Calculated properties

Q: What does r2SCAN meta-GGA give for orthorhombic Mg2GeS4 in Cmcm, no. 63?
A: The modulus of elasticity in shear is 11 GPa and the modulus of elasticity in tension is 30 GPa.

Q: What does r2SCAN meta-GGA give for Rh3GaPb2 in P6/mmm?
A: The modulus of elasticity in shear is 48 GPa and the modulus of elasticity in tension is 128 GPa.

Task: estimate the HSE06 hybrid DFT result for tetragonal CsGa5Te8 in I-4m2, no. 119.
Answer: calculated E_g 1.39 eV

Task: estimate the HSE06 hybrid DFT result for KNdF4 in P-6 (remark: 4f levels left out).
Answer: calculated E_g 9.33 eV

Task: estimate the isotropic Eliashberg theory in r2SCAN result for tetragonal Ti4VC5 in I4/m, no. 87 (spin-orbit: if heavy).
Answer: T_c from the isotropic Eliashberg equations using r2SCAN with any SOC correction applied 1.5 K

Task: estimate the r2SCAN, for one domain at 0 K result for orthorhombic Mg2ZnS3 in Cmc21, no. 36.
Answer: magnitude of the longitudinal piezoelectric coefficient d_33 along c 8.0 pC/N

Task: estimate the r2SCAN meta-GGA result for monoclinic YTiRuO6 in P21/c, no. 14.
Answer: modulus of elasticity in shear 98 GPa and modulus of elasticity in tension 250 GPa

Q: What does r2SCAN+rVV10 give for tetragonal bismuth copper oxysulfide in P4/nmm, no. 129 (metal: Al, role: anode)?
A: The average voltage vs. Al down to 0.05 V is 0.70 V, the aluminum storage capacity with a lower cutoff voltage of 0.05 V is 585 mAh/g and the volume expansion on discharge to 0.05 V vs. Al metal is 70 %.

Q: What does GGA-PBEsol give for trigonal K2HfTe2Cl in P-3m1, no. 164?
A: The modulus of elasticity in shear is 18 GPa and the modulus of elasticity in tension is 46 GPa.

Q: What does r2SCAN+rVV10 give for trigonal In6AsP5 in P31m, no. 157?
A: The magnetic moment is 0.00 μB per atom.

Task: estimate the r2SCAN+U result for FePt2TaO8 in Immm.
Answer: atomic volume 11.1 Å^3/atom

Task: estimate the r2SCAN+U result for orthorhombic Pt2TiO6 in Pbcn, no. 60.
Answer: κ_ph,a (300 K, r2SCAN+U BTE) 15.84 W/m·K, r2SCAN+U phonon thermal conductivity in the b direction at 300 K from the Boltzmann transport equation 25.43 W/m·K, κ_ph ∥ c (300 K, BTE, r2SCAN with Hubbard U) 31.18 W/m·K, lattice thermal conductivity along the most conductive direction at 300 K (BTE, r2SCAN+U) 31.18 W/m·K, Λ_50 (r2SCAN+U phonon BTE, 300 K) 127.6 nm and directionally averaged isotopically pure lattice thermal conductivity κ_lat at 300 K from the Boltzmann transport equation with r²SCAN+U 24.42 W/m·K

Task: estimate the r2SCAN meta-GGA result for cubic TaTc in Pm-3m, no. 221.
Answer: enthalpy of formation -0.58 eV/atom

Q: What does GGA-PBEsol give for Cr9C7N2 in P-6m2?
A: The phonon-limited resistivity along the most conductive direction at 300 K is 5.85 μΩ cm, the ratio of the resistivity along the least conductive direction to that along the most conductive is 1.49, the ρ_ph(77 K) from Ziman's resistivity formula is 0.14 μΩ cm, the temperature coefficient of the phonon-limited resistivity at 300 K is 0.570 % per K, the τ_Drude(300 K) is 59.1 fs and the plasma frequency (PBEsol) is 3.33 eV.

Q: What does strained cells' levels (r2SCAN, without spin-orbit coupling) give for rhombohedral SrPb4Se5 in R-3m, no. 166?
A: The deformation potential constant E_1 for electrons is 3.5 eV.

Task: estimate the r2SCAN meta-GGA result for chalcopyrite GaAlAs2 in I-42d, no. 122.
Answer: magnetic moment 0.00 μB per atom